DFT results

| formula | case | method | average Born dynamical charge of N transverse to the c axis [e] | mean BEC of N along c [e] |
|---|---|---|---|---|
| (Mg, Zr)-codoped w-GaN with Mg on 12.5% and Zr on 12.5% of cation sites | unstressed, disorder represented by a single Ga36Mg6Zr6N48 quasirandom cell | r2SCAN+rVV10 | -2.72 | -2.89 |
| (Zn, W)-codoped w-AlN with Zn on 6.25% and W on 2.08% of cation sites | unstressed, disorder represented by a single Al44Zn3WN48 quasirandom cell | r2SCAN+rVV10 | -2.53 | -2.71 |
| (Li, P)-codoped w-GaN with Li on 4.17% and P on 4.17% of cation sites | unstressed, disorder represented by a single Ga44Li2P2N48 quasirandom cell | r2SCAN+rVV10 | -2.62 | -2.74 |
| boron-doped wurtzite Al0.67Sc0.33N (16.7% of cation sites) | film orientation (0001), +1% biaxial strain, Al24Sc16B8N48 simulation cell, one quasi-random structure | r2SCAN+rVV10 | -2.80 | -2.93 |
| (Mg, Ge)-codoped w-AlN with Mg on 25% and Ge on 25% of cation sites | unstressed, disorder represented by a single Al24Mg12Ge12N48 quasirandom cell | r2SCAN+rVV10 | -2.51 | -2.63 |
| (Ga, Lu)-codoped w-AlN with Ga on 12.5% and Lu on 12.5% of cation sites | unstressed, disorder represented by a single Al36Ga6Lu6N48 quasirandom cell | r2SCAN+rVV10 | -2.61 | -2.76 |
| (Mg, Ti)-codoped w-GaN with Mg on 8.33% and Ti on 8.33% of cation sites | film orientation (0001), 0% biaxial strain, Ga40Mg4Ti4N48 simulation cell, one quasi-random structure | r2SCAN+rVV10 | -2.67 | -2.84 |
| wurtzite Al0.75Sc0.25N with Y on 8.33% of the cation sites | (0001) film at 0% biaxial strain, one quasi-random Al32Sc12Y4N48 cell | r2SCAN+rVV10 | -2.77 | -2.93 |
| (Mg, Si)-codoped w-GaN with Mg on 8.33% and Si on 8.33% of cation sites | film orientation (0001), -2% biaxial strain, Ga40Mg4Si4N48 simulation cell, one quasi-random structure | r2SCAN+rVV10 | -2.59 | -2.73 |
| wurtzite Al0.67Sc0.33N with B on 8.33% of the cation sites | (0001) film at +3% biaxial strain, one quasi-random Al28Sc16B4N48 cell | r2SCAN+rVV10 | -2.77 | -3.05 |
| wurtzite AlN with Zn on 8.33% of the cation sites and Hf on 8.33% of the cation sites | (0001) film at +1% biaxial strain, one quasi-random Al40Zn4Hf4N48 cell | r2SCAN+rVV10 | -2.60 | -2.81 |
| indium-doped wurtzite Al0.75Sc0.25N (12.5% of cation sites) | unstressed, disorder represented by a single Al30Sc12In6N48 quasirandom cell | r2SCAN+rVV10 | -2.72 | -2.88 |
| gallium-doped wurtzite Al0.83Sc0.17N (8.33% of cation sites) | unstressed, disorder represented by a single Al36Sc8Ga4N48 quasirandom cell | r2SCAN+rVV10 | -2.65 | -2.81 |
| (Mg, Ti)-codoped w-GaN with Mg on 8.33% and Ti on 8.33% of cation sites | unstressed, disorder represented by a single Ga40Mg4Ti4N48 quasirandom cell | r2SCAN+rVV10 | -2.67 | -2.84 |
| gadolinium-doped wurtzite Al0.83Sc0.17N (2.08% of cation sites) | unstressed, disorder represented by a single Al39Sc8GdN48 quasirandom cell | r2SCAN+rVV10 | -2.66 | -2.82 |
| lutetium-doped wurtzite Al0.83Sc0.17N (2.08% of cation sites) | unstressed, disorder represented by a single Al39Sc8LuN48 quasirandom cell | r2SCAN+rVV10 | -2.66 | -2.81 |